First-principles data

When tetragonal Ca2Au3Al4Sn (space group P-4m2) is calculated with r²SCAN, the theoretical bandgap energy is 0.0 eV. When cubic Ra2SrRhO6 (space group Fm-3m) is calculated with HSE, the theoretical bandgap energy is 1.3 eV. We ran r²SCAN on cubic Ba2HgSn (space group Fm-3m) and found that its theoretical bandgap energy is 0.2 eV. We ran r²SCAN on ScTi2Pt2In3 (space group Amm2) and found that its theoretical bandgap energy is 0.0 eV. When tetragonal Zr3Ni4Sb4 (space group I-42m) is calculated with HSE, the theoretical bandgap energy is 0.8 eV. We ran r²SCAN on tetragonal Cu15ZnAl4 (space group P4/mmm) and found that its theoretical bandgap energy is 0.0 eV. When K2SrCdBiSb (space group Pmc21) is calculated with r2SCAN+rVV10, the theoretical bandgap energy is 0.4 eV. We ran r2SCAN+rVV10 on monoclinic C20H17O2P (space group Cc) and found that its theoretical bandgap energy is 3.3 eV.